Computed values

1. a-InGaZnO<sub>4</sub> (cooling rate 3 K/ps), Zn atom (bonded to 4 O and 1 H; to 4 O without the defect; 1.78 Å from the defect) at interstitial H (charge -1; as H on metal; nearest metals Ga at 1.7 Å, Zn at 1.8 Å, Ga at 2.5 Å, In at 2.9 Å and In at 3.2 Å): DFT-r2SCAN (remark: such values missed their lab check; a learned potential made the glass; usually not the lowest form at this charge) quadrupole coupling C_Q of ⁶⁷Zn 22.8 MHz, field-gradient asymmetry η 0.29